First-principles data

formula & space group & system & method & remark & result & observed \\
\hline
TaFeGe & Pnma & nonmagnetic calculation & DFT (r2SCAN) & - & calculated density 12.30 g/cc; energy of cohesion 5.67 eV per atom; electronic DOS g(E$_F$) 0.726 per eV per atom & - \\
TmCd$_2$ & P6/mmm & - & DFT (r2SCAN) & - & calculated density 9.33 g/cc; ΔE vs. competing phases -23 meV/atom; electronic DOS g(E$_F$) 0.61 per eV per atom & - \\
CuZn$_7$ & Fm$\bar{3}$m & - & DFT (r2SCAN) & - & atomic volume 13.7 Å³/atom & - \\
stannite Cu$_2$CdGeTe$_4$ & - & - & Meep, on r2SCAN+rVV10 with the gap of HSE06 & - & ER of the wire-grid polarizer (WGP) at 365 nm 22.8 dB; WGP transmission T (λ = 365 nm) 68 % & - \\
Ca$_2$Cu$_2$Ga & Immm & - & rev-vdW-DF2 & - & ΔE$_f$ -0.33 eV per atom & - \\
TiSn$_2$O$_4$ & P4$_2$/mbc & - & r2SCAN0 & without LO-TO splitting & top zone-centre optical mode 692 cm-1 & - \\
(1 1 $\bar{1}$) CaYAlSiO$_6$ surface & Pc & - & DFT (r2SCAN) & - & surface energy 1.40 J m⁻² & - \\
Pd4Au3 & Immm & - & r2SCAN, from the Fermi surface & - & mean free-carrier plasma frequency ω$_{pl}$ 5.37 eV & - \\
Mg$_5$FeRh$_6$ & Immm & - & DFT (r2SCAN) & - & second-highest principal plasma energy divided by the highest 0.92; α$_{sol}$ (flat surface) 34 %; luminous transmittance in daylight (200 nm film) 0.00 %; negative of the ratio of the real to the imaginary part of the permittivity at 555 nm 0.32; reflectivity R(λ = 555 nm) 58 %; polarised reflectance contrast ΔR at 555 nm 1 points & - \\
ZrTaC$_2$ & I4$_1$/amd & - & r2SCAN, for the best-conducting or the mean polarisation & above a zero of ε1 at 1.85 eV that is too damped to count & lowest plasmon resonance energy (max-conductivity or avg. polarization) 17.41 eV & - \\
ScRu$_4$Ga$_3$ & Im$\bar{3}$m & - & DFT (r2SCAN) & - & G-modulus 93 GPa; elastic modulus 242 GPa & - \\
orthorhombic Ti$_3$Sn & - & - & DFT (r2SCAN) & - & K$_0$ 110 GPa & - \\
chalcopyrite MgGeAs$_2$ & - & - & DFT (r2SCAN) & - & calculated minimum direct energy gap 1.22 eV; calculated energy gap including spin-orbit interaction 1.17 eV & - \\
LuInO$_3$ & Ibca & temperature: 300 & hybrid DFT (HSE06) & - & HSE06 lattice thermal conductivity κ$_{lat}$ in the c direction at 300 K from the phonon Boltzmann equation 8.83 W m⁻¹ K⁻¹ & - \\
BaNb$_2$O$_6$ & Pbam & - & Boltzmann equation in r2SCAN & - & ratio of coherence conductivity κ$_c$ to total lattice thermal conductivity κ$_L$ at 300 K (BTE with the r2SCAN functional) 16.69 %; average frequency-normalised phonon linewidth at 300 K (Boltzmann transport, r2SCAN) 3.85 % & - \\
Hf$_3$Ni$_4$Si$_4$ & Immm & - & the Boltzmann equation for a metal (r2SCAN, scaled by Ziman's formula, with PBEsol's spin-orbit correction) & - & phonon-limited resistivity at 77 K from the Ziman formula (r2SCAN, including any spin-orbit correction) 4.52 μΩ cm & - \\
Cr$_2$TiO$_5$ & Cmcm & - & r2SCAN+U, Reuss's bound at 300 K & - & r2SCAN+U Reuss bulk modulus B$_R$ at 300 K 182.9 GPa & - \\
Ge$_2$Sb$_2$Se$_5$ & P$\bar{3}$m1 & - & hybrid DFT (HSE06) & - & calculated bandgap 0.51 eV & - \\
BaTi2O5 & Pnma & - & HSE06, on the structure from r2SCAN & - & ε$_∞$ (HSE06) 4.04 & - \\
TaV$_4$Tc$_3$ & Im$\bar{3}$m & - & DFT (r2SCAN) & - & calculated bandgap 0.00 eV & - \\
diamond (C) & - & - & DFT (r2SCAN) & - & magnetic moment per atom 0.00 μ_B/atom & - \\
GeSb$_4$S$_4$ & P$\bar{3}$m1 & - & r2SCAN+D4 & - & calculated bandgap 0.00 eV & - \\
(1 1 0) TbBi surface & Pm$\bar{3}$m & - & r2SCAN+rVV10 & - & work function φ 3.91 eV & - \\
La4SnBi2 & I-42d & - & r2SCAN+rVV10 & - & calculated density 7.63 g/cc; ΔE vs. competing phases 8 meV/atom; energy of cohesion 4.71 eV per atom; electronic DOS g(E$_F$) 0.78 per eV per atom & - \\
Ca$_2$Ni(OH)$_6$ & P2$_1$/c & - & derived from displacements and Berry phases for the dielectric response (r2SCAN+U) & - & ω$_{min}$ of the polar optical modes 123 cm-1 & - \\
Ba4Bi2O & I4mm & temperature: 600, bands: hse06, carriers: holes, doping: 19 & perturbation theory (r2SCAN) & - & electronic contribution to the dielectric constant as entered in AMSET 8.8 & - \\
MnSiO$_3$ & C2/c & - & r2SCAN+U & - & calculated density 3.75 g/cc; ΔE vs. competing phases 5 meV/atom & MnSiO3 (rhodonite, P-1): density = 3.67 g/cm³ (single crystal, natural mineral, may contain Ca) \\
HfNbPt$_6$ & P6$_3$/mmc & - & DFT (r2SCAN) & - & calculated density 18.86 g/cc; ΔE vs. competing phases 28 meV/atom; energy of cohesion 6.77 eV per atom; electronic DOS g(E$_F$) 0.42 per eV per atom & - \\
Sr$_2$SnBi$_2$ & Immm & - & r2SCAN+rVV10 & - & ΔE$_f$ -0.78 eV per atom & - \\
Ge$_5$S$_6$ & R$\bar{3}$m & - & r2SCAN+D4 & - & G-modulus 18 GPa; elastic modulus 44 GPa & - \\
ZnGaPS & R3m & temperature: 600, bands: hse06, carriers: electrons, doping: 19 & strained cells' levels (r2SCAN, without spin-orbit coupling) & - & deformation potential Ξ of the conduction band 3.0 eV & - \\
anti-Ruddlesden–Popper Ca4As2O & I4/mmm & - & r2SCANh & - & calculated bandgap 2.08 eV & - \\